Calculated properties

With PBEsol on HSE06 geometries, we obtain for carbon incorporated on the oxygen sublattice in alpha-quartz silicon dioxide [P3221, No. 154] (charge +1, spin 1/2, about C1 symmetry, nucleus: O with 2 Si at 1.61 Å, 2.84 Å from the atom with the most spin) (remark: this charge is never the stable one) an isotropic ¹⁷O hyperfine coupling a of -8.75 MHz, an axial ¹⁷O hyperfine coupling b (A∥ = a + 2b) of -4.26 MHz, a quadrupole coupling eQVzz/h of ¹⁷O of -4.98 MHz and a net spin on the atom (in its Voronoi cell) of 0.026 electrons.
Calculations on hydrogen at an interstitial site next to an aluminum-site vacancy in α-aluminum oxide [R-3c, No. 167] (charge 0, spin 1, about C1 symmetry, nucleus: O with 4 Al at 1.87 to 2.01 Å, 2.5 Å from the atom with the most spin) with PBEsol on HSE06 geometries (remark: the ground state is unsure) yield an isotropic ¹⁷O hyperfine coupling a of -5.19 MHz, an axial ¹⁷O hyperfine coupling b (A∥ = a + 2b) of -10.9 MHz and a net spin on the atom (in its Voronoi cell) of 0.134 electrons.
With PBEsol on HSE06 geometries, we obtain for copper at an interstitial site in m-hafnia (charge 0, spin 1/2, about C1 symmetry, nucleus: O with 4 Hf at 2.12 to 2.30 Å, 2.86 Å from the atom with the most spin) (remark: this charge is never the stable one) an isotropic ¹⁷O hyperfine coupling a of -8.81 MHz, an axial ¹⁷O hyperfine coupling b (A∥ = a + 2b) of -6.95 MHz, a quadrupole coupling eQVzz/h of ¹⁷O of -0.39 MHz and a net spin on the atom (in its Voronoi cell) of 0.061 electrons.